* monoclinic Ca4Nb25O40 (P2/m, #10): r2SCAN calculated density 5.87 g/cc, energy relative to competing phases 66 meV/atom, E_coh 6.72 eV per atom, DOS at EF 0.13 per eV per atom
* Ca5Al5Sb (P-6m2): r2SCAN calculated density 2.74 g/cc, energy relative to competing phases 43 meV/atom, E_coh 3.32 eV per atom, DOS at EF 0.13 per eV per atom
* cubic NiGaGe (F-43m, #216): r2SCAN phonon-limited resistivity at 300 K along the most conductive direction (r2SCAN, with any spin-orbit correction) 9.58 μΩ-cm
* Sr2RuTaO6 (P4/mmm): r2SCAN, with independent particles k_film(365 nm) 0.59, film refractive index at 365 nm 2.37
* orthorhombic ErSeI (Pmmn, #59): r2SCAN+rVV10 E_f -1.94 eV per atom
* orthorhombic MgZn2Se3 (Imm2, #44): phonons at Γ and the response to a field (r2SCAN+rVV10) εs (AMSET input) 8.3, effective polar phonon frequency in energy units 34 meV
* tetragonal gallium vanadate(100) surface (I-4, #82): r2SCAN surface formation energy 0.66 J m⁻²
* Y8InS4 (I4/m): r2SCAN B0 69 GPa
* tetragonal strontium hafnate: r2SCAN calculated density 7.63 g/cc, energy relative to competing phases 7 meV/atom, E_coh 6.98 eV per atom; vs experiment: SrHfO3 (perovskite): density 7.74 g/cm³ (from unit-cell volume)
* AlZr4N3 (P63/mmc), gap: HSE06, wavelength: 365, period: 100, width: 30, height: 150: PBEsol, with independent particles film refractive index at 365 nm 1.64, k_film(365 nm) 2.10
* orthorhombic Ti4SiC2 (Cmcm, #63), wavelength: 633, thickness: 10: r2SCAN b* (yellowness/blueness) 3, chroma C* 3, flat-surface absorptance averaged over the solar spectrum 46 %, daylight transmittance at a film thickness of 10 nm 28 %, width of the spectral range with hyperbolic behavior 0.00 eV, reflectance difference between polarizations at 633 nm 9 points
* monoclinic Ti8C3N4 (C2/m, #12): isotropic Eliashberg theory in r2SCAN superconducting Tc within the isotropic approximation to Eliashberg theory 0.0 K